First-principles data

Formula; Theory; Result
Σ11(113) rhodium grain boundary containing interstitial hydrogen at position 1 in a 2-fold supercell; PET-MAD (a learned potential); "GB segregation energy E_seg per defect -0.194 eV; grain boundary energy 0.302 J m⁻²; GB expansion eGB 0.188 Å"
Ga substituting for Ge in the amorphous Ti₀.₅₀(Si,Ge)0.50 contact film on Si₀.₅Ge₀.₅ (site 15 with 6 Ti, 1 Ge and 1 Si neighbors, wide sample 3); a tunnelling model on HSE06 with spin–orbit coupling; log₁₀ of the contact resistance-area product in Ω·cm² -8.82
O₂ on a Re monolayer on Ir(111) under -3.6% strain with 3/4 ML of preadsorbed O; the mean of r²SCAN and BEEF-vdW; "dissociation barrier of O₂ 0.41 eV; energy of dissociative adsorption of O₂ -5.02 eV"
germanium jump along O–Si(IV)–NH, with the NH group replacing oxygen, at the interface between Si(001) and SiO₂ (site 19 of model A, Si–O–Si angles of 144° and 155°); PET-MAD (a learned potential); "formation energy referenced to the atom in crystalline Si 3.04 eV; ΔE of the hop 0.700 eV"
a Σ3 twist (110) grain boundary in Mo with O in hole 1 and S for its tight atom, in a 2-fold cell; PET-MAD (a learned potential); "GB segregation energy E_seg per defect -1.10 eV; grain boundary energy -0.18 J m⁻²; GB expansion eGB 0.504 Å"
O/Pt(111) at +2.3% strain; BEEF-vdW (Quantum ESPRESSO); "O chemisorption energy at 1/4 ML -1.27 eV; E_ads(O) from 1/4 to 1/2 ML -0.811 eV; change in surface work function upon adsorption of 1/4 ML 0.21 eV; out-of-plane O vibration frequency at 1/4 monolayer 397 1/cm"
formation of H₃C–Al(OH)–SiH₃ from Al(OH) and H₃C–SiH₃ by insertion; CCSD(T) (Psi4, jul-cc-pV(D+d)Z); "insertion barrier relative to separated reactants 196.46 kJ mol⁻¹; energy of reaction -54.76 kJ mol⁻¹; ΔEST of the inserting species 287.71 kJ mol⁻¹"
O* on the Ag(111)-supported Pt monolayer with +3.4% applied strain; BEEF-vdW (Quantum ESPRESSO, free layers: 2, layers: 4); "O chemisorption energy at 1/4 ML -1.73 eV; E_ads(O) from 1/4 to 1/2 ML -1.22 eV; differential adsorption energy of oxygen on going from 1/2 to 1 monolayer 0.266 eV"
O/Zr(0001) after exposure to 1 L of O₂ at 600 K; kinetic Monte Carlo on the mean of r²SCAN and BEEF-vdW; O_ads coverage 0.083 ML
(112̄3) GB in Ru (model 2); r2SCAN meta-GGA; "grain boundary energy 2.07 J m⁻²; GB expansion eGB 0.342 Å; specific resistance 0.7162 fΩ m²"
Ru grain boundary on (202̄3) with interstitial hole 3 occupied by O; r2SCAN meta-GGA; "GB segregation energy E_seg per defect -1.04 eV; grain boundary energy 1.22 J m⁻²; GB expansion eGB 0.517 Å; specific resistance 0.9798 fΩ m²"
Si-site Sb impurity in the amorphous overlayer of Ti₀.₅₀(Si,Ge)0.50/Si₀.₅Ge₀.₅ contact sample #12 (site #6, neighbors Ti ×4, Ge ×1, Si ×1); a tunnelling model on r²SCAN (VASP, relaxed, force limit: 0.01); log₁₀ of the contact resistance-area product in Ω·cm² -8.75
Cu Σ3(112) GB with a vacancy at the tight site (2× supercell); PET-MAD (a learned potential); "GB segregation energy E_seg per defect -0.401 eV; grain boundary energy 1.06 J m⁻²; GB expansion eGB 0.328 Å"
Se for Si in the film (site 12, with 5 Ti and 3 Si as neighbours) at a contact of amorphous Ti0.50Si0.50 on Si, sample 24; PET-MAD (a learned potential, unrelaxed); segregation energy relative to the bulk -0.649 eV
arsenic impurity occupying silicon site 1 in plane 4, surrounded by 4 Si, at an amorphous Ti₀.₅₀Si₀.₅₀ contact on silicon (sample 3); r2SCAN meta-GGA; "dopant-induced volume change ΔV 5.42 Å3; remaining energy difference once the dopant is removed 0.0018 eV; unrecovered volume change after removing the dopant (magnitude) 0.081 Å3"
sample 7 of the interface between amorphous Ti₀.₅₀(Si,Ge)0.50 and the underlying Si₀.₅Ge₀.₅ with As-for-Ge substitution in the film (site 3, adjacent to 1 Ti and 3 Si); r²SCAN (VASP, relaxed); "segregation energy relative to the bulk -1.08 eV; electron barrier height shift -0.116 eV; dopant-induced volume change ΔV -0.667 Å3"
S for Si in the film (site 8, with 5 Ti and 3 Si as neighbours) at a contact of amorphous Ti0.50Si0.50 on Si, wide sample 9; r2SCAN meta-GGA; "dopant-induced volume change ΔV 8.31 Å3; remaining energy difference once the dopant is removed 0.32 eV; unrecovered volume change after removing the dopant (magnitude) 4.1 Å3"
oxygen on W(110), after 4 L of O2 at 200 K; the mean of r²SCAN and BEEF-vdW; "differential adsorption energy ΔE_diff of the last O adatoms -3.76 eV; integral adsorption energy per O atom -3.95 eV"
Σ13(134) grain boundary in molybdenum with oxygen segregated to interstitial site 1; r²SCAN (our DFT code, relaxing); "GB segregation energy E_seg per defect -2.33 eV; GB expansion eGB 0.412 Å; specific resistance 1.115 fΩ m²"
P migration along Si³⁺–O–Si³⁺ at the Si(111)/SiO₂ interface (model A, across site 36, Si–O–Si angle 152°); r²SCAN (VASP, on a learned potential's structure); "ΔE of the hop -0.132 eV; migration barrier height ΔEm 1.37 eV"
carbon diffusing via Si⁰–Si²⁺–NH at the SiO₂/Si(001) interface, with NH substituted for oxygen (model A, entry 47, Si–Si bond length 2.36 Å, Si–O–Si bond angle 147°); PET-MAD (a learned potential); "ΔE of the hop 1.47 eV; migration barrier height ΔEm 2.68 eV"
P for Si in plane 1 (site 1, with 2 Pt and 2 Si as neighbours) at a contact of amorphous Pt0.50Si0.50 on Si, sample 3; a tunnelling model on r²SCAN (VASP, unrelaxed, k points: 4, spin orbit: False); log₁₀ of the contact resistance-area product in Ω·cm² -8.90
Se for Si in plane 2 (site 1, with 4 Si as neighbours) at a contact of amorphous Co0.50Si0.50 on Si, sample 2; HSE06 with spin–orbit coupling; "segregation energy relative to the bulk -1.68 eV; electron barrier height shift -0.796 eV"
Cu Σ7(123) GB with C interstitials at sites 1 and 2; r2SCAN meta-GGA; "GB segregation energy E_seg per defect -0.803 eV; grain boundary energy -0.114 J m⁻²; GB expansion eGB 0.517 Å"